Computed values

Calculations on Na<sub>2</sub>TlBiCl<sub>6</sub> (#146) with r2SCAN shifted to the HSE06 gap + spin-orbit coupling yield a photon energy hν at the 1 per micron onset of direct absorption of 3.39 eV, a calculated optical absorption onset relative to E<sub>g</sub> of 0.03 eV, a photon energy hν at the 10 per micron onset of direct absorption of 3.63 eV, an α at 589 nm (direct transitions only) of 0.00 per μm and an ideal solar cell efficiency η (thickness L = 0.5 μm, direct absorption) of 1.7 %. Calculations on RbKFeO<sub>3</sub> (#2) with r2SCAN+U yield an electron band mass of 3.90 m₀. With r2SCAN+U, we obtain for Sr<sub>3</sub>MnFeO<sub>7</sub> (#107) a formation energy from the elements of -2.52 eV/atom. With r²SCAN, we obtain for ThB<sub>12</sub> (#225) a volume per atom of 8.4 Å^3/atom. With r2SCAN+U, we obtain for Fr2TlCrF6 (Fm-3m) a conduction-band density-of-states effective mass of 8.6 m₀, an effective DOS N<sub>c</sub> (T = 300 K) of 6.3e+20 cm⁻³, a ΔE to next CB (same spin) of 0.00 eV, a separation between the spin-up and spin-down conduction band minima of 0.72 eV, a hole DOS effective mass of 28 m₀ and an effective density of states at the valence band edge at 300 K of 3.7e+21 cm⁻³. Calculations on FrCoF<sub>6</sub> (#2) with r2SCAN+U yield a volume per atom of 17.1 Å^3/atom. Calculations on Na<sub>2</sub>Sc<sub>2</sub>RhO<sub>6</sub> (#12) with r²SCAN yield an electron band mass of 6.90 m₀. With r2SCAN+rVV10, we obtain for C<sub>11</sub>H<sub>22</sub>N<sub>2</sub>S<sub>4</sub> (#4) an energy above the hull (EAH) of 116 meV atom⁻¹, a cohesion energy of 4.17 eV/atom and a crystal density of 1.38 g/cm3.